formula & symmetry & theory & shear modulus of elasticity [GPa] & elastic modulus [GPa] \\
\hline
CrV$_5$ & Cmmm & r2SCAN & 36 & 99 \\